Calculated properties

Formula & Space group & System & measured & Theory & Remark & Result \\
\hline
PbCdSSe (11-20) & R3m & 8.3 Å film & - & HSE06 hybrid DFT & - & calculated min. direct gap 2.590 eV \\
ordered Sc0.75Al0.25N & C2/m & - & - & DFT (PBE) & doubtful: it includes the strain energy of another functional's geometry & E_form -1.72 eV atom⁻¹ \\
Ta2Mo8Ge3Si3 & C2 & - & - & PET-OMat-S (machine-learned potential) & - & E_form -0.26 eV atom⁻¹ \\
zinc-blende tin monocarbide (110) & F-43m & 7.1 Å film, hydrogen-capped & - & HSE06@PBE & - & calculated min. direct gap 2.976 eV \\
GeSb2S2Te2 & R3m & ultrathin sheet, 1 layer & - & PET-OMat-S (machine-learned potential) & doubtful: it includes the strain energy of another functional's geometry & E_form -0.14 eV atom⁻¹ \\
γ-aluminium hydride (010) & - & 11.0 Å film & - & PBEsol+D3(BJ) & - & E_vac − E_VBM 6.13 eV \\
CoSnO3 & R-3 & - & - & DFT (PBEsol) & - & volume per atom 11.2 Å³/atom \\
Li2PdAl intermetallic & F-43m & neutral Li_Pd, 32-atom cell, from the pure elements & - & DFT (PBE) & - & E_form 1.78 eV \\
chromium aluminum boride CrAlB3 & Cm & (010) surface plane, 4.4 Å film & - & DFT (PBEsol) & doubtful & surface formation energy 2.70 J/m² \\
aluminium antimonide (AlSb) & F-43m & In_Al, 1 in 16 & undoped AlSb (zincblende, F-43m): band gap = 1.58 eV (300 K) & DFT (PBE) & - & calculated maximum gap around the Fermi energy 1.288 eV; calculated ε(lowest unoccupied) − ε(highest occupied) 1.288 eV \\
Ag6InSn & P4/mmm & neutral Ag vacancy (next to 8 Ag and 4 In), 32-atom cell & - & DFT (PBE) & - & average nearest-neighbor outward relaxation at the defect site -0.040 Å; maximum host-atom displacement 0.077 Å \\
ordered SnS1.5Se0.5 & Cm & - & - & HSE06 hybrid DFT & - & calculated band-gap energy 1.74 eV \\